DFT results

Calculations on CdMg3S3Te in P3m1 with PBEsol yield a theoretical widest band gap in the vicinity of the Fermi level of 0.891 eV and a theoretical energy separation between the highest filled and lowest empty states of 0.891 eV.
Calculations on the (010) AlB3N2P2 surface in Cm (6.1 Å slab) with r2SCAN yield a mean NN distance of 1.648 Å, a geometric slab thickness excluding atomic radii of 5.448 Å and a min. internuclear distance of 1.437 Å.
With PET-OMAD-S+D3(BJ) (machine-learned potential), we obtain for an isolated sheet of ordered Hf0.5Zr0.5SSe in Cm (thickness of 2 layers) a cleavage energy E_cl of 0.74 J/m^2.
In experiments on bulk HfSe2 (P-3m1), the band gap is 1.1 eV. Calculations on a sheet of 1T-HfSe2 in P-3m1 (1 layer) with LDA yield a theoretical electronic band gap of 0.47 eV.
With HSE06, we obtain for the (010) Ge2N2O surface in Cmc21 (11.7 Å slab) an electron affinity χ of 4.43 eV.
Calculations on an isolated sheet of ClPZr in P3m1 (thickness of 2 layers) with LDA (remark: doubtful) yield an electron affinity χ of 3.91 eV.
With PBE, we obtain for the (11-20) Al2As3Ga surface in P3m1 (10.0 Å slab) (remark: doubtful: it includes the strain energy of another functional's geometry) a specific surface energy of 0.66 J/m^2.
Calculations on Ca2SnGe in Amm2 with LDA yield a theoretical electronic band gap of 0.00 eV.
With r2SCAN, we obtain for the (11-20) surface of HfSiC2 in R3m (9.8 Å film) a theoretical electronic band gap of 1.02 eV.
With PET-OMat-S (machine-learned potential), we obtain for the (010) CGe3Si3Sn surface in Cm (9.5 Å slab) a specific surface energy of 0.68 J/m^2.
Calculations on the (010) GeO6Te2 surface in P21/c (13.8 Å slab) with HSE06 yield a theoretical direct gap E_g,dir of 3.878 eV.
Calculations on AsNb6P5 in Imm2 with SevenNet-l3i5 (machine-learned potential) yield a cell volume per atom of 16.4 Å^3/atom.